Simulation summary

Cu2ZnGeTe4 [I-42m], -3% uniaxial strain along [110] | HISS | calculated smallest direct gap 0.841 eV | energy relative to the unstrained cell 5.945 meV/atom | uniaxial stress, positive in tension -2.410 GPa
AgAlSiS4 [I-4] | M06-HF | calculated smallest direct gap 9.202 eV